Computed values

We ran r²SCAN on Al at the Σ7 (321)[-111] symmetric tilt grain boundary in bcc Mo (most stable site, one solute atom per 0.93 nm²) and found that its shortest Al-Mo distance from the solute is 2.55 Å, its Bader charge of the Al solute is 1.16 e and its Voronoi volume of the Al solute is 15.4 Å³.